First-principles data

crystal  symmetry  case  observed  method  remark  result
Al6P2As3Sb  Cm, monoclinic  -  -  PBEsol  -  ρ 3.440 g/cm3; nearest-neighbor distance averaged over all atoms 2.422 angstrom; lattice parameter along the a axis 17.47 angstrom; lattice constant b 4.022 angstrom; unit cell dimension c 8.055 angstrom; β (conventional cell) 103.3 deg
SnMgO2  P4mm  -  -  PBE+D3(BJ)  -  cell volume per atom 17.2 Å3/atom
germanium oxide (GeO2)  Pna21, orthorhombic  -  GeO2 (phase not stated): formation enthalpy = -538 kJ/mol (298 K)  PBE  -  E_form -1.62 eV/atom
L12 Pd3Au  Pm-3m, cubic  (110) biaxial strain, ε = -2%  -  EAM (force field)  -  ΔE vs. the undeformed cell 8.642 meV per atom; mean biaxial stress (tension positive) -4.502 GPa
Cd3Mn2Te5  R-3m, rhombohedral  non-spin-polarized  -  r2SCAN  doubtful: it includes the strain energy of another functional's geometry  energy referenced to the solution from a ferromagnetic initial guess 2566 meV per Mn atom
CdZnGa4O8  F-43m  -  -  PBEsol  without LO-TO splitting  maximum zone-center phonon frequency (no LO-TO splitting) 737 1/cm
InS  -  sheet, +1.6% uniaxial strain in its plane, at right angles to a shortest lattice vector  -  PBE+D2  -  E_vac − E_CBM 4.73 eV
orthorhombic Ni3Sb  -  uniaxially strained by -1% along [001]  -  PBE  -  largest Ni–ligand distance in the first coordination shell 2.702 angstrom; average transverse strain 0.364 %